r2SCAN+DMFT at 600 K with U = 7 eV, paramagnetic gives VSrO3 (P6_3/mmc) (u: 7.0, double counting: following, bands: r2scan, kelvin: 600) a paramagnetic DMFT band gap of 0.0 eV, a largest dynamically screened local magnetic moment along a single axis in the paramagnetic phase (DMFT) of 0.50 μB and a largest instantaneous local magnetic moment along one axis from DMFT of 1.55 μB.
r2SCAN+rVV10 gives BiGeTe3 (P-31c) a ΔHf of -0.19 eV per atom.